optB88-vdW//r2SCAN+rVV10 gives the reaction O-H* + HfCl4 → O-HfCl3* + HCl at a full inhibitor layer of dichlorodimethylsilane (bound by SiMe2Cl2 + H* → SiC2H6Cl* + HCl; 2.8 per nm²) on a-SiO2 (4.1 OH/nm²) (simulation cell cross-section 1.45 nm²) (remark: not checked against measurements; one patch of a glass that a learned potential made; the slab has a lower form) an energy of the transition state with respect to the separated reactants of 0.11 eV, an activation barrier from the adsorbed state of 0.71 eV, a change in transition-state energy on inhibition, inhibited minus uninhibited, most favourable site on each surface of 0.80 eV, a final-state energy with products adsorbed, relative to reactants at infinite separation of -0.27 eV and a reaction energy including product desorption, relative to the separated reactants of 0.19 eV.

optB88-vdW//r2SCAN+rVV10 gives the reaction HfCp(NMe2)3 → C11H22HfN3* + H* (by C-H scission; HfCp(NMe2)3 = (cyclopentadienyl)tris(dimethylamido)hafnium) at a full inhibitor layer of 1,3-dimethylimidazol-2-ylidene (bound by IMe → C5H7N2* + ½ H2; 3.8 per nm²), less one molecule per cell, on bare Ru(0001) (1.57 nm² cell) (remark: not checked against measurements) an energy of the transition state with respect to the separated reactants of 0.33 eV, an activation barrier from the adsorbed state of 1.64 eV and a change in transition-state energy on inhibition, inhibited minus uninhibited, most favourable site on each surface of 2.50 eV.